Computed values

BeCs2O2 (C2/m) by r2SCAN meta-GGA => calculated band-gap energy 2.99 eV
AlGa4Ca5 (P4/mmm) by r2SCAN meta-GGA => interband imaginary permittivity ε″ at 0.5 eV 5.2, interband imaginary permittivity ε″ at 0.75 eV 8.5, interband imaginary permittivity ε″ at 1 eV 12, interband imaginary permittivity ε″ at 1.25 eV 15, interband imaginary permittivity ε″ at 1.5 eV 19, interband imaginary permittivity ε″ at 2 eV 12
Cu2RhCa2 (Immm) by r2SCAN meta-GGA => mean atomic volume 19.5 Å^3/atom
PdNiTe6 (R-3) by r2SCAN+rVV10 (remark: metallic, and in good metals electrons carry most of the heat) => bulk-to-shear modulus ratio 2.81, longitudinal sound velocity 3.64 km/s, transverse elastic wave velocity v_t 1.79 km/s, average elastic wave velocity v_m 2.01 km/s, characteristic Debye temperature Θ 206 K, minimum lattice thermal conductivity κ_min 0.47 W/(m K)
IrMnGe (P-62m) by r2SCAN meta-GGA => electron occupation of the 4p subshell per germanium atom 3.0, barycentre of the filled part of the Ge 4p band referenced to the Fermi energy -4.75 eV
Co2Ni2Pt (C2/m) by r2SCAN meta-GGA => log-log slope of magnetic moment versus volume 0.48, bulk modulus under hydrostatic loading 215 GPa
Zn3Au (Pmmn) by r2SCAN meta-GGA => average Bader volume per Au atom 20.9 Å^3, average Bader volume per Zn atom 12.8 Å^3
SrGaSi (P63/mmc) by r2SCAN meta-GGA (remark: metallic, and in good metals electrons carry most of the heat) => bulk-to-shear modulus ratio 1.27, longitudinal sound velocity 5.24 km/s, transverse elastic wave velocity v_t 3.25 km/s, average elastic wave velocity v_m 3.58 km/s, characteristic Debye temperature Θ 370 K, minimum lattice thermal conductivity κ_min 0.79 W/(m K)
PtRu2 (P-3m1) by r2SCAN meta-GGA => V_zz at the Ru nucleus 1.94 ×10²¹ V/m², quadrupole asymmetry parameter for ruthenium 0.00, Ru quadrupolar coupling magnitude 21.6 MHz, highest NQR transition frequency for Ru 6.48 MHz
NaPb2AlF8 (P-1) by HSE06 hybrid DFT => calculated band-gap energy 6.05 eV
kroehnkite Na2Cu(SO4)2·2H2O by r2SCAN shifted to the HSE06 gap => n(589 nm) at 24° from the a axis 1.55, refractive index along the b axis at 589 nm 1.58, principal index of refraction at λ = 589 nm with vibration direction 43° from c 1.62 [expt.: refractive index 1.578 (kroehnkite, at 589 nm, single listed value)]
Zn5Ir5Y2 (Pmmm) by r2SCAN meta-GGA => D(E_F) with spin-orbit interaction 0.59 per eV per atom, atomization energy per atom with SOC 4.46 eV per atom
C11H15N5O2 (P-1) by r2SCAN+rVV10 => electron occupation of the 2p subshell per nitrogen atom 3.7, VBM-referenced center of mass of the occupied N 2p partial DOS -4.93 eV
AgZn3(CO3)4 (C2) by r2SCAN meta-GGA => conduction-band density-of-states effective mass 7.1 m_e, effective DOS N_c (T = 300 K) 4.7e+20 cm^-3, separation between the lowest conduction band and the next one of the same spin 4.15 eV, hole eff. mass 3.8 m_e, density of states effective mass of holes 6.0 m_e, valence band effective density of states N_v at 300 K 3.7e+20 cm^-3
MgInGa (Amm2) by r2SCAN meta-GGA => interband imaginary permittivity ε″ at 0.5 eV 175, interband imaginary permittivity ε″ at 0.75 eV 90, interband imaginary permittivity ε″ at 1 eV 58, interband imaginary permittivity ε″ at 1.25 eV 48, interband imaginary permittivity ε″ at 1.5 eV 37, interband imaginary permittivity ε″ at 2 eV 17
KNi3P3O11 (P2_1/c) by r2SCAN+U => VB1–VB2 splitting in the spin channel of the VBM 0.00 eV
FeMn2GeC (C2/m) by r2SCAN meta-GGA => V_zz at the Ge nucleus -4.96 ×10²¹ V/m², quadrupole asymmetry parameter for germanium 0.69, Ge quadrupolar coupling magnitude 23.5 MHz, highest NQR transition frequency for Ge 3.76 MHz, V_zz at the C nucleus 0.32 ×10²¹ V/m², quadrupole asymmetry parameter for carbon 0.52
GaNi4Sc (F-43m) by r2SCAN meta-GGA => average Bader volume per Sc atom 10.0 Å^3, average Bader volume per Ni atom 12.7 Å^3, average Bader volume per Ga atom 14.6 Å^3
AlMg14La (Amm2) by r2SCAN meta-GGA => colour parameter L* 93, CIE a* 0.00, b* coordinate in CIELAB colour space -1, CIELAB chroma C* 1
C10H8BrNO2 (P-1) by HSE06 hybrid DFT => calculated E_g (direct) 3.78 eV, calculated band-gap energy (incl. SOC) 3.78 eV
Pd2Te (Pnma) by r2SCAN meta-GGA => plasma energy 3.74 eV, rms electron group velocity at E_F 4.62 ×10⁵ m/s, ρ·λ 17.7 ×10⁻¹⁶ Ω m², lowest free-carrier plasma energy 3.14 eV, ω_p,max 4.35 eV, resistivity–mean free path product along the best axis 14.2 ×10⁻¹⁶ Ω m²
TiGeAs (P4/nmm) by r2SCAN meta-GGA => enthalpy of formation -0.58 eV per atom
Cu5Rh3 (Cmmm) by r2SCAN meta-GGA => enthalpy of formation 0.08 eV per atom
Al5Cu5Sc2 (Pmmm) by r2SCAN meta-GGA => bulk modulus B 116 GPa
Au2Sc3 (P4/mbm) by r2SCAN meta-GGA => interband imaginary permittivity ε″ at 0.5 eV 70, interband imaginary permittivity ε″ at 0.75 eV 47, interband imaginary permittivity ε″ at 1 eV 42, interband imaginary permittivity ε″ at 1.25 eV 36, interband imaginary permittivity ε″ at 1.5 eV 25, interband imaginary permittivity ε″ at 2 eV 12
TlAg2PdBr8 (P2/m) by r2SCAN meta-GGA => avg. spin mag. moment per Pd (own + induced) 0.98 μB
Pt4PdLa2Sb3 (P-4m2) by r2SCAN meta-GGA => interband imaginary permittivity ε″ at 3 eV 11, interband imaginary permittivity ε″ at 5 eV 8.1
NbHf2Ge (P4/mmm) by r2SCAN meta-GGA => mean imaginary part of the interband dielectric function from 800 to 2500 nm 34
Fe4VZr3 (P4/mmm) by r2SCAN meta-GGA => colour parameter L* 77, CIE a* 0.00, b* coordinate in CIELAB colour space 2, CIELAB chroma C* 2
Ir3Fe2 (R-3m) by r2SCAN meta-GGA => enthalpy of formation -0.08 eV per atom
CaLiSi2 (Pnma) by r2SCAN meta-GGA => V_zz at the Li nucleus 0.07 ×10²¹ V/m², quadrupole asymmetry parameter for lithium 0.83, Li quadrupolar coupling magnitude 0.067 MHz, highest NQR transition frequency for Li 0.037 MHz, V_zz at the Ca nucleus 1.78 ×10²¹ V/m², quadrupole asymmetry parameter for calcium 0.95
GaPt6Pd5 (Immm) by r2SCAN meta-GGA => mean atomic volume 15.0 Å^3/atom